We ran r2SCAN+rVV10 on LaNbGe3 in P63/mmc and found that its volume per atom is 20.6 Å3/atom.

We ran r2SCAN+rVV10 on Mg2ZnTe3 in Cmc21 and found that its volume per atom is 31.6 Å3/atom.